Simulation summary

HSE06 (relaxed in HSE06) predicts that F on O's site in amorphous In-Ga-Zn oxide (In:Ga:Zn = 1:1:2) (at an O site originally bonded to Ga at 1.90 Å, Zn at 2.08 Å, In at 2.09 Å, Zn at 2.25 Å) (remark: a learned potential made the glass; not checked against measurements; one site in one model; includes a lasting rearrangement of the glass) has a Fermi level, counted upwards from the conduction band minimum, at which the ion takes two electrons and parts into a neutral O vacancy and a distant ion (charge +1) of -0.17 eV.

DFT (PBEsol) gives randomly placed Si vacancies in CoSi (space group P2_13) (6.2 per 100 lattice sites, i.e. 12% of the Si sublattice, ferromagnetic initialization) (remark: not fully relaxed) a shortest Si–Si distance of 2.58 angstrom, a smallest separation between any silicon atom and its nearest cobalt neighbour of 2.19 angstrom and a shortest Co–Co distance of 2.41 angstrom.

r2SCAN+rVV10 gives Si2Cl6 on GaN(0001) with the top Ga atoms 75% OH- and 25% H2O-covered (adsorbed as the whole molecule, 0.95 per square nanometre) (remark: partly dissociated, with a bond stretched by over 18%; the slab has an unscreened polarization field; the surface is metastable, as it has a lower form; at best metastable, as a reacted form is lower in r2SCAN+rVV10; a bond of the surface opens) a slab deformation energy of 3.30 eV, an adsorbate deformation energy of 3.88 eV, an interaction energy (E_int) of the distorted fragments, adsorbate and surface of -8.15 eV and a nonlocal correlation contribution to the adsorption energy (dispersion) of -0.64 eV.

TASK on r2SCAN geometries predicts that SiGe:S (F-43m, N_S = 3.7×10²⁰ cm⁻³, 1.56% of Si sites) (periodically doped ordered alloy, neutral dopants in the -43m-symmetric configuration, cell held at the pristine r2SCAN size and shape, no spin-orbit interaction) (remark: not checked against measurements; another form is close in energy, and other methods may prefer it; its carriers are neither clearly free nor bound) has a computed average position of the impurity-derived gap band with respect to the valence band top of 0.88 eV, a computed in-gap impurity band minimum (energy above the VBM) of 0.49 eV, a computed E_top − E_VBM for the impurity band in the gap of 1.02 eV, a degree of filling of the impurity band in the forbidden gap of 98 %, a projection of the in-gap impurity band onto the S atom of 13 % and a total projected weight of the in-gap impurity states on S's neighbors of 43 %.

DFT (r2SCAN) predicts that a Ga atom (bonded to 6 O; 3.31 Å from the defect) at interstitial H (charge -1; as H on metal; nearest metals Ga at 1.5 Å, Ga at 2.4 Å, Ga at 2.8 Å, Ga at 3.1 Å and Ga at 3.3 Å) in a-In–Ga–Zn–O with cation ratio In:Ga:Zn = 2:3:1 (remark: not checked against measurements; a learned potential made the glass; usually not the lowest form at this charge; includes a lasting rearrangement of the glass; without the cell's charged background, about 0.2 eV higher per unit of positive charge; with the core hole its sign may differ) has a Ga 1s XPS binding energy shift (initial-state approximation) referenced to the mean of all Ga sites in the defect-free film of -0.33 eV and an initial-state chemical shift of the Ga 1s XPS binding energy from the same atom's defect-free value of 0.01 eV.

HSE06 ΔSCF on r2SCAN+rVV10 geometries predicts that a Hf atom (in C4H13HfN2O; bonded to 2 N and O, and to 3 O of the surface) of the adsorbed product of the step O-Hf(NMe2)3* + H2O → O-Hf(NMe2)2(OH)* + HNMe2 (earlier: Hf(NMe2)4 binds at O-H and loses NMe2 as HNMe2) on hydroxylated monoclinic HfO2(001), with 7.6 bridging OH per nm² (coverage 0.95 per nm²) (remark: its lab check passed, but had no case like this; the product may have lower forms; less sure for a transition metal in a compound) has a ΔEB(Hf 4f7/2) relative to the substrate line of -0.60 eV.

LAK on r2SCAN geometries predicts that an O atom (bonded to 1 In, 1 Ga and 1 Zn at 1.83 to 2.17 Å) in a-In–Ga–Zn–O with cation ratio In:Ga:Zn = 1:3:6 (pristine, quenched model 6) (remark: such values missed their lab check; a learned potential made the glass) has an oxygen-17 quadrupolar coupling C_Q of 4.41 MHz.

rev-vdW-DF2 gives H2 adsorbed on Ni-terminated δ-Ni2Si(100) (axes b < a < c) precovered with 13.4 Si per nm² (surface cell area 1.05 nm²) a H–H bond length in the adsorbate of 0.75 angstrom.

r2SCAN on HSE06 geometries predicts that an interstitial hydrogen atom adjacent to substitutional germanium on the yttrium site in cubic Y2O3 (space group Ia-3) (charge -1, spin 1/2, on the Y site with 6 O at a mean 2.28 Å, about C1 symmetry, nucleus: O with 1 Ge at 1.92 Å and 3 Y at 2.23 to 2.39 Å, 1.92 Å from the atom with the most spin) (remark: this charge is never the stable one) has a ¹⁷O quadrupolar coupling constant CQ of -2.27 MHz and a Voronoi spin population of the atom of 0.057 electrons.

harmonic transition-state theory on RPBE//rev-vdW-DF2 gives the reaction Rh(acac)(cod)* → Rh(cyclo[CCH2CH2CHCHCH2CH2CH])(acac)* + H* on Rh(211) precovered with 5.6 CH3 per nm² (1.78 nm² cell, acac: acetylacetonate, cod: 1,5-cyclooctadiene) (remark: may be too fast, as any rise to the separated fragments isn't counted; the reactant is unbound in this method, so this means little) a log10(k1/s⁻¹), forward step, T = 200 °C of 12.3, a log10(k1/s⁻¹), forward step, T = 300 °C of 12.4 and a log10(k1/s⁻¹), forward step, T = 400 °C of 12.4.

DD-PBE0 on HSE06 geometries gives substitutional silicon on the aluminum site adjacent to substitutional hafnium on the aluminum site in 2H-AlN (charge +1, spin 1/2, about C1 symmetry, nucleus: Al with 4 N at 1.87 to 1.90 Å, 3.03 Å from the atom with the most spin) (remark: sensitive to the k-mesh; the isotropic part lacks core polarization) a ²⁷Al isotropic hyperfine coupling constant of 38.5 MHz and a ²⁷Al anisotropic hyperfine constant b (A∥ = a + 2b) of -0.34 MHz.

ωB97M-V/SMD//B3LYP-D4 gives the HCl-assisted H2O2 oxidation of the Si-Si bond of the Si model cluster SiH2(OH)-SiH3 in aqueous solution (stepwise oxidation mechanism, with 3 additional explicit waters, etchant as a preformed complex at 1 M) (remark: this method missed its lab check; the change with temperature is unreliable) a Δ‡G at 80 °C (greatest increase from the reactants or any preceding local minimum) of 102.4 kJ mol⁻¹ and a lg(k/s⁻¹) per bond from Eyring theory at 80 °C and c(preassociated etchant) = 1 mol/L of -2.3.

PBEsol on r2SCAN geometries gives an interstitial gallium atom in MoSi2 (space group I4/mmm) (remark: not checked against measurements; may not be converged with the cell's size; it pushes an atom of Si off its site) a solution energy of Ga relative to bulk Ga of 5.45 eV.

PBEsol ΔSCF on r2SCAN+rVV10 geometries gives a surface O atom (bonded to 2 Ga, and to Zn of the adsorbate; 2.0 Å below the adsorbate-free surface's top heavy atom) beside the adsorbed product of the step O-ZnEt* + H2O → O-Zn(OH)* + C2H6 (earlier: ZnEt2 binds at O-H and loses Et as C2H6) on hydroxylated β-Ga2O3(010), with 5.8 terminal OH and 5.8 bridging OH per nm² (coverage 0.73 per nm²) (remark: its lab check passed, but had no case like this; the product may have lower forms) an O 1s core ionization energy (relative to the vacuum level of the surface with no adsorbate, calibrated using one experimental peak) of 535.37 eV and a ΔEB(O 1s) relative to the substrate line of -0.40 eV.

DFT (r2SCAN) predicts that an O atom (bonded to 1 Ga and 2 Zn; 3.04 Å from the defect) at an O vacancy (charge 0; the missing O was bonded to 2 Ga and 1 Zn; nearest metals Zn at 1.6 Å, Ga at 1.7 Å, Ga at 2.4 Å, Ga at 3.1 Å and Ga at 3.2 Å) in amorphous Ga-Zn oxide (Ga:Zn = 2:1) (remark: such values missed their lab check; a learned potential made the glass) has an oxygen-17 quadrupolar coupling C_Q of 5.58 MHz and a η (EFG) of 0.53.

DFT (r2SCAN) gives an interstitial lithium atom adjacent to substitutional magnesium on the silicon site in α-quartz SiO2 (space group P3_221) (net magnetization 1 μB (q = +2), 2 μB (q = +1), metastable geometry for q = +1) (remark: it has rearranged away from the named sites; the same atoms are lower as another defect; a lower electronic state was found; one charge would lose its carrier to a band; from an extrapolated curve; such values missed their lab check) a structural relaxation energy of the q = +2 state from the atomic positions of the q = +1 state of 3.20 eV.

BEEF-vdW on rev-vdW-DF2 geometries predicts that an ordered monolayer of the carboxylic acid C5H10O2 (R-COOH → RCOO* + ½ H2, R = butyl) on bare CoSi2(111), ending in a Si-Co-Si trilayer (3.28 molecules per nm², 2 per cell) (remark: not checked against measurements) has an energy change per molecule on reaction of the gas with the uncoated surface (negative if energy is released) of -1.06 eV and a WF of the uncoated surface of 5.37 eV.

DFT (r2SCAN) gives Ga on Zr's site next to interstitial F in monoclinic ZrO2 (space group P21/c) (charge 0, on the O site with 3 Zr at 2.05 to 2.16 Å) (remark: such values missed their lab check) an initial-state O 1s core-level binding-energy shift relative to the perfect crystal (single atom 2.0 Å from the defect center, lower value of the 2 inequivalent sites at that distance) of 0.18 eV, an initial-state chemical shift of the oxygen 1s binding energy, referenced to the perfect lattice, for the atom with the higher value of 2 distinct kinds lying 2.0 Å from the centre of the defect of 2.29 eV, an initial-state O 1s core-level shift ΔEB with respect to the perfect crystal for the atom at 2.3 Å from the defect centre of 0.17 eV, an initial-state O 1s core-level shift ΔEB with respect to the perfect crystal for the atom at 2.7 Å from the defect centre of -0.14 eV, an initial-state O 1s core-level binding-energy shift relative to the perfect crystal (single atom 2.9 Å from the defect center, lower value of the 2 inequivalent sites at that distance) of -0.34 eV and an initial-state chemical shift of the oxygen 1s binding energy, referenced to the perfect lattice, for the atom with the higher value of 2 distinct kinds lying 2.9 Å from the centre of the defect of 0.02 eV.

optB88-vdW//rev-vdW-DF2 predicts that the reaction Ti(C6H6)2(g) + 1/3 Si3H8(g) → TiSi(s) + 2 C6H6(g) + 4/3 H2(g), per Ti(C6H6)2 consumed (remark: this method missed its lab check, putting depositions too far uphill) has a reaction energy (electronic) of -1.61 eV, a reaction free energy at 200 °C with each gas at 1 bar of -2.72 eV, a reaction free energy at 300 °C with each gas at 1 bar of -2.94 eV and a reaction free energy at 400 °C with each gas at 1 bar of -3.16 eV.

r2SCAN+rVV10//rev-vdW-DF2 gives AlCl3(ads) on Al3Ti(110) (Al-term., 3.6 N(CH3)2/nm² preadsorbed) (surface cell area 1.4 nm²) (remark: the same calculation in rev-vdW-DF2 missed its lab check on clean surfaces) an adsorption energy ΔE_ads (exothermic negative) of -1.92 eV and an adsorption energy relative to that on the clean surface (positive = destabilized) of 0.22 eV.

r2SCAN+rVV10 predicts that (benzene)(1,3-cyclohexadiene)ruthenium adsorbed on bare RuAl(110) (adsorbed as the whole molecule, 1.00 per square nanometre) (remark: partly dissociated, with a bond stretched by over 18%; at best metastable, as a reacted form is lower in r2SCAN+rVV10) has a shortest adsorbate Ru–surface Ru bond length of 2.35 angstrom, a largest change in Ru-C bond length on adsorption of 1.938 angstrom and a maximum change in C–C bond length upon adsorption of 0.110 angstrom.

r2SCAN with half a core hole gives an O atom (neighbours Zn at 1.91 Å (which has 4 O), Zn at 1.97 Å (4 O), Zn at 1.99 Å (4 O), Zn at 2.05 Å (5 O)) in amorphous Ga-Zn oxide (Ga:Zn = 1:5) (defect-free, quenched sample 1, 1 eV broadening, energy scale calibrated to ZnO's measured peak) (remark: such values missed their lab check; a learned potential made the glass) a X-ray absorption onset E_onset at the O K edge (0.25 Mb criterion) of 531.80 eV, a spectral centroid Ec of the oxygen K-edge absorption in the range 528 to 548 eV of 538.94 eV, an O K-edge NEXAFS peak position (1st of 2) of 534.7 eV and a hν at the 2nd of 2 O K-edge absorption maxima of 537.4 eV.

HSE06 ΔSCF on r2SCAN geometries gives an In atom (with a share of the trapped electrons; neighbours O at 2.08, 2.12, 2.18, 2.54 and 2.60 Å; nearest metal Ga at 3.01 Å; 1.94 Å from the defect) at an O vacancy (charge 0; the missing O was bonded to 1 In and 2 Ga; nearest metals Ga at 1.3 Å, In at 1.9 Å, Ga at 2.0 Å, Zn at 3.3 Å and Ga at 3.4 Å) in a-In–Ga–Zn–O with cation ratio In:Ga:Zn = 1:4:1 (remark: not checked against measurements; a learned potential made the glass) an In 3d core-level shift (CLS) from the mean In binding energy in the pristine film of -0.19 eV.

B3LYP-D4/C-PCM predicts that the first transition state in the aqueous cleavage of the Sn-O bond of Sn(CH3)(OH)2-OSn(OH)2CH3 (a cluster model of a tin-oxo resist) by H2O2 (keeping its O-O bond) (3 further explicit waters, etchant at 1 mol/L, a path on which the metal first binds the new group; at this point: Sn-O forms) has a length of the Sn–O bond to the leaving group of 2.185 angstrom, a magnitude of the unstable-mode frequency of 44 1/cm, an incipient Sn–O bond length of 3.261 angstrom and an angle between the forming bond and the leaving-group bond of 74 degrees.